At the hybrid DFT (HSE06) level, CaSnO3 (calcium metastannate) (space group P4/mbm, #127) (lattice parameters set to CaZrO3 values) shows a strong-absorption onset (α = 10 μm⁻¹) of 4.925 eV, a R at 589 nm of 9.526 %, a refractive index n (λ = 589 nm) of 1.893, a 589 nm extinction coefficient of 0.000, a refractive index n (λ = 193 nm) of 2.137 and a 193 nm extinction coefficient of 0.337.
According to PET-OMat-S (machine-learned potential), SrPt2B2 (space group Fddd, #70) has a bulk modulus of 139 GPa.
At the mTASK level, MgMnTeO6 (space group P312, #149) (at a pressure of 4 GPa) (remark: not the ground state) shows a largest single-site spin moment (m_max) of 3.086 μ_B.
At the BEEF-vdW level, In7PAs4Sb2 (space group R3m, #160) (remark: without LO-TO splitting) shows a highest Γ-point phonon frequency of 282 cm-1.
At the DFT (PBEsol) level, Ga3BN3P (space group Cm, #8) (at a pressure of 6 GPa) shows a theoretical band gap of 0.00 eV.
According to HSE06+BSE, CsBrF6 (space group R-3m) has a binding energy Eb of the lowest-energy direct exciton of 2.908 eV, an optical gap (lowest bright exciton) of 2.417 eV and a strong-absorption onset (α = 10 μm⁻¹) of 3.043 eV.
At the revTPSS level, In5C3As (space group P63mc, #186) shows a density of states within about 0.4 eV of the Fermi energy of 0.136 states/eV per atom.
According to rev-vdW-DF2, TiSn3S8 (space group P3m1) has a cell volume per atom of 22.3 Å3/atom.
At the DFT (PBEsol) level, Na2WF6 (space group Immm, #71) shows a ΘD (elastic) of 363.9 K.
At the DFT (PBEsol) level, NbCu2 (space group Fd-3m, #227) shows a net magnetization of 0.24 μB/atom.
According to PBEsol+DMFT, Cu2RhCo4Ni (space group P4/mmm, #123) has a largest lasting magnetic moment of any d shell in the paramagnetic regime of 1.043 μ_B, a maximum equal-time d-shell moment of 1.685 μ_B and a quasiparticle mass enhancement 1/Z of 2.622.
According to GW (G0W0@r2SCAN), CdAl2O4 (cadmium aluminum oxide) (space group P-42m, #111) has a theoretical band gap of 4.81 eV.